Simulation summary

ωB97M-V//ωB97X-D3(BJ) gives the gas-phase insertion reaction of SiF2 with ZrCl4 giving Zr(SiClF2)Cl3 (remark: this method missed its lab check on transition metals' reaction enthalpies; the bond is only partly broken in the product) a reaction enthalpy at 298 K of -19.0 kJ/mol, a Gibbs energy of reaction at 100 °C and 1 bar of 38.2 kJ/mol, a Gibbs energy of reaction at 200 °C and 1 bar of 54.1 kJ/mol, a Gibbs energy of reaction at 300 °C and 1 bar of 70.0 kJ/mol and a Gibbs energy of reaction at 400 °C and 1 bar of 85.8 kJ/mol. ωB97M-V//PBE0-D3(BJ) predicts that the gas-phase reaction Ni(dmamp)2 + H2O → Ni(OH)(dmamp) + Hdmamp (dmamp: 1-dimethylamino-2-methyl-2-propoxo) (remark: not checked against measurements; a ground state's spin is unsure) has a reaction enthalpy at 298 K of 90.8 kJ/mol, a Gibbs energy of reaction at 298 K and 1 bar of 63 kJ/mol, a Gibbs energy of reaction at 500 K and 1 bar of 44 kJ/mol and a Gibbs energy of reaction at 700 K and 1 bar of 25 kJ/mol. ωB97M-V//PBE0-D3(BJ) gives the gas-phase reaction Zn(C2H5)Cl → ZnHCl + C2H4 (remark: not checked against measurements) a reaction enthalpy at 298 K of 104.2 kJ/mol. r2SCAN-D4//PBE0-D3(BJ) gives the gas-phase reaction TaF5 + H2O → TaF4(OH) + HF (remark: not checked against measurements) a reaction enthalpy at 298 K of 28.1 kJ/mol. ωB97M(2)//PBE0-D3(BJ) predicts that the gas-phase reaction Zr(OMe)3(OtBu) → Zr(OH)(OMe)3 + Me2C=CH2 (remark: not checked against measurements) has a reaction enthalpy at 298 K of 75.2 kJ/mol. PBE0-D3(BJ)//ωB97X-D3(BJ) gives the gas-phase oxidative addition Ru(cod)(CO)2 + NH3 → RuH(NH2)(cod)(CO)2 (cod: 1,5-cyclooctadiene) (remark: the same calculation in ωB97M-V missed its lab check on transition metals' reaction enthalpies) a reaction enthalpy at 298 K of 10.3 kJ/mol. ωB97M-V//PBE0-D3(BJ) predicts that the gas-phase reaction Cu(thd)2 + H2O → Cu(OH)(thd) + Hthd (thd: 2,2,6,6-tetramethyl-3,5-heptanedionato) (remark: not checked against measurements) has a reaction enthalpy at 298 K of 106.9 kJ/mol, a Gibbs energy of reaction at 298 K and 1 bar of 88 kJ/mol, a Gibbs energy of reaction at 500 K and 1 bar of 73 kJ/mol and a Gibbs energy of reaction at 700 K and 1 bar of 58 kJ/mol. PBE0-D3(BJ) predicts that the gas-phase reaction Hf(MeCp)2Me(OMe) + NH3 → Hf(MeCp)2Me(NH2) + MeOH (remark: not checked against measurements) has a reaction enthalpy at 298 K of 60.7 kJ/mol and a reaction entropy at 298 K and 1 bar of 11 J/(mol K). r2SCAN-D4//PBE0-D3(BJ) gives the gas-phase reaction Mo(N(CH3)2)4 → MoH(N(CH3)2)3 + CH3NCH2 (remark: not checked against measurements; a ground state's spin is unsure) a reaction enthalpy at 298 K of 171.0 kJ/mol. CCSD(T)//PBE0-D3(BJ) gives the gas-phase reaction GeMe3(NHiPr) → GeHMe3 + HN=CMe2 (remark: not checked against measurements) a reaction enthalpy at 298 K of 89.2 kJ/mol. ωB97M-V//ωB97X-D3(BJ) predicts that the gas-phase reaction WF6 + cyclo[OSiH2OSiH2] → W(OSiH2OSiH2F)F5 (second reactant: a molecular model of a siloxane ring of two Si; surface modeled: silica) (remark: not checked against measurements) has a reaction enthalpy at 298 K of -174.3 kJ/mol, a Gibbs energy of reaction at 100 °C and 1 bar of -132.5 kJ/mol, a Gibbs energy of reaction at 200 °C and 1 bar of -119.5 kJ/mol, a Gibbs energy of reaction at 300 °C and 1 bar of -106.4 kJ/mol and a Gibbs energy of reaction at 400 °C and 1 bar of -93.1 kJ/mol. PW6B95-D3(BJ)//ωB97X-D3(BJ) predicts that the gas-phase ligand exchange Ta((CH3)3CN)(N(CH3)2)3 + AlH3 → TaH((CH3)3CN)(N(CH3)2)2 + AlH2(N(CH3)2) (remark: not checked against measurements) has a reaction enthalpy at 298 K of -6.0 kJ/mol.